First-principles data

When Eu₂Ta₄WMoS₁₂ (Amm2) is calculated with DFT-r2SCAN, the volumetric mass density is 6.69 g cm⁻³, the formation energy with respect to competing phases is -8 meV atom⁻¹ and the E_coh is 5.69 eV atom⁻¹.
When Ta₅Pd₃Se (P4/nmm) is calculated with DFT-r2SCAN, the volumetric mass density is 13.77 g cm⁻³, the formation energy with respect to competing phases is 8 meV atom⁻¹, the E_coh is 6.49 eV atom⁻¹ and the DOS at EF is 0.49 per eV per atom.
When Cs₂AgSbTe₄ (Fddd) is calculated with r2SCAN+rVV10, the volumetric mass density is 5.28 g cm⁻³, the formation energy with respect to competing phases is 48 meV atom⁻¹ and the E_coh is 2.78 eV atom⁻¹.
We ran DFT-r2SCAN on ZrTcGe (P4/nmm) and found that its volumetric mass density is 8.33 g cm⁻³, its E_coh is 5.84 eV atom⁻¹ and its DOS at EF is 0.777 per eV per atom.
We ran DFT-r2SCAN on MgCdP₄ (F222) and found that its volumetric mass density is 3.28 g cm⁻³, its formation energy with respect to competing phases is 42 meV atom⁻¹ and its E_coh is 3.05 eV atom⁻¹.
When chalcopyrite cadmium germanium arsenide (I4̄2d) is calculated with r2SCAN+rVV10, the volumetric mass density is 5.58 g cm⁻³, the formation energy with respect to competing phases is -15 meV atom⁻¹ and the E_coh is 3.01 eV atom⁻¹. Measurements on it find a density of 5.6 g/cm³ (chalcopyrite, 298 K, crystalline).
When Mn₆Ti₅Ge₇O₃₀ (P1̄) is calculated with r2SCAN+U, the volumetric mass density is 4.49 g cm⁻³ and the formation energy with respect to competing phases is 28 meV atom⁻¹.
We ran r2SCAN+U on YCuO₂ (P6₃/mmc) and found that its volumetric mass density is 4.99 g cm⁻³ and its formation energy with respect to competing phases is 16 meV atom⁻¹.